DFT results

compound; space group; system; functional; formation energy [eV/atom]; measured
CrFe3As3; P21/m; -; r2SCAN+rVV10; -0.05; -
GeSe2; P21/c; -; r2SCAN+rVV10; -0.29; GeSe2 (phase not stated): formation enthalpy = -93.2 kJ/mol (single crystal, 298.15 K, mean of two discrepant calorimetric methods, uncertainty 12 kJ/mol, fluorine combustion)
LiCdBi; F-43m; -; r2SCAN+D4; -0.33; -
HfGe3; P-3m1; -; DFT (r2SCAN); -0.03; -
Fr2AgAlF6; R-3m; -; HSEsol; -2.90; -
V3BO; Cmcm; -; DFT (r2SCAN); -1.20; -
TiP3N6; C2/c; -; r2SCAN+rVV10; -0.77; -
CaSn(CO3)2; P21/c; -; DFT (r2SCAN); -1.90; -
PtHfIrO6; Pmn21; -; r2SCAN+rVV10; -1.81; -
VN; P-43m; spin-paired calculation; DFT (r2SCAN); -1.18; VN (B1, Fm-3m): formation enthalpy = -217.3 kJ/mol, or -1.126 eV/atom
Pt2CrTiO6; Pm; -; r2SCAN+U; -1.83; -
Sc2RhO5; Cmcm; -; DFT (r2SCAN); -2.62; -